Simulation summary

Crystal  Space group  Theory  Remark  Result
hexagonal ScRh6Si4  P-6m2  r2SCAN  -  nearest-neighbour Rh–Si distance 2.37 Å; nearest-neighbour Sc–Rh distance 3.00 Å
CaY5N6  C2/m  r2SCAN  -  electronic density of states at the Fermi level N(EF) 0.52 per eV per atom
orthorhombic Ca6Ag2Al  Fmmm  r2SCAN  -  occupation n_4d per Ag atom 9.9; occupied Ag 4d band centre relative to EF -4.93 eV; occupation n_3p per Al atom 3.6; occupied Al 3p band centre relative to EF -1.18 eV
monoclinic Na2PrHoS4  P2/m  HSE06  4f levels left out  calculated direct band gap 3.09 eV
triclinic GeAsP  P1  r²SCAN+rVV10  -  occupation n_4p per As atom 3.2; normalized first moment of the occupied As 4p projected density of states about the VBM -3.85 eV; occupation n_3p per P atom 3.4; normalized first moment of the occupied P 3p projected density of states about the VBM -4.39 eV
monoclinic Cu2CdSiSe2S2  C2  GW (G0W0@r²SCAN)  -  renormalisation factor Z at the valence-band maximum 0.72; QP renormalization factor Z_CBM 0.79
monoclinic Na3LaNp2Se6  C2/m  r²SCAN+rVV10  -  Bader volume averaged over Na sites 9.7 Å³; Bader volume averaged over La sites 21.8 Å³; Bader volume averaged over Np sites 22.2 Å³; Bader volume averaged over Se sites 38.3 Å³
tetragonal NbVMo  I4mm  r2SCAN  -  Bader volume averaged over Nb sites 16.3 Å³; Bader volume averaged over V sites 12.1 Å³; Bader volume averaged over Mo sites 18.3 Å³
monoclinic YPSe  P21/m  r2SCAN  -  average volume per atom 21.3 Å3/atom
triclinic C13H9Fe2NO6S  P-1  r²SCAN+rVV10 shifted to the HSE06 gap  -  589 nm refractive index for polarization 19° off the c-axis 1.91; RI at 589 nm (vibration direction 52° from b) 1.99; refractive index at 589 nm in a direction 31° from the a axis 2.14
monoclinic La4Co3O10  P21/c  HSE06  -  calculated E_gap 0.00 eV
monoclinic K3Y2InSe6  C2/m  r²SCAN+rVV10  -  occupation n_3p per K atom 6.0; normalized first moment of the occupied K 3p projected density of states about the VBM -13.14 eV; occupation n_4d per Y atom 1.7; occupation n_5s per In atom 1.0; normalized first moment of the occupied In 5s projected density of states about the VBM -5.21 eV; occupation n_5p per In atom 1.6
monoclinic Ba2YMg2Bi4  C2/m  r²SCAN+rVV10  -  electronic density of states at the Fermi level N(EF) 0.12 per eV per atom
orthorhombic Y7PdSe5  Cmcm  r²SCAN+rVV10  -  product of resistivity and electron mean free path along the least favourable axis 56.4 ×10⁻¹⁶ Ω m²
cubic Rb2NpCl6  Fm-3m  r²SCAN+rVV10  -  m*_DOS (electrons) 6.9 m_0; effective DOS Nc (T = 300 K) 4.6e+20 cm^-3; energy distance to the next-lowest conduction band with the same spin orientation 0.00 eV; energy separation to the opposite-spin conduction band minimum 0.49 eV; hole effective mass mh* 9.7 m_0; hole density-of-states effective mass 8.6 m_0
orthorhombic ScRu2GaC  Cmcm  r2SCAN  -  Bader volume averaged over Sc sites 10.1 Å³; Bader volume averaged over Ru sites 17.8 Å³; Bader volume averaged over Ga sites 13.8 Å³; Bader volume averaged over C sites 11.0 Å³